Computed values

a mean-field microkinetic model on optB88-vdW//rev-vdW-DF2 (worse than guessing on published processes) gives Ru growth on Ru(101̄5) by thermal ALD with alternating pulses of Ru(acac)2(CO)₂ and CH₃OH (doses: 10 Pa for 2 s then 100 Pa for 10 s, with 5 s purges, acac: acetylacetonate) (remark: this model missed its lab check; every site acts as a step edge in the model; the precursor already loosens a ligand as it lands; the model has no sink for the precursor's carbon, so any that stays limits growth; no growth of Ru, with solid C favoured; that may be false, as this functional puts deposition too far uphill; not yet steady) a net Ru loading per cycle at T = 100 °C of 0.00 atoms/nm².
a mean-field microkinetic model on RPBE//rev-vdW-DF2 (worse than guessing on published processes) gives thermal ALD of RuSi on Ru/Si-terminated CsCl-type RuSi(110) from RuCl4, then Si2H6 (doses: 10 Pa for 2 s then 100 Pa for 10 s, with 5 s purges) (remark: this model missed its lab check; growth from the precursor alone may be false; some by-products' volatility is assumed; self-limited growth, off the film's composition; the amount may depend on the film's assumed reach) a net Ru loading per cycle at T = 200 °C of 3.1 atoms/nm², a net Si loading per cycle at T = 200 °C of 4.7 atoms/nm², a net Ru loading per cycle at T = 300 °C of 4.8 atoms/nm², a net Si loading per cycle at T = 300 °C of 7.2 atoms/nm², a net Ru loading per cycle at T = 400 °C of 7.5 atoms/nm² and a net Si loading per cycle at T = 400 °C of 11 atoms/nm².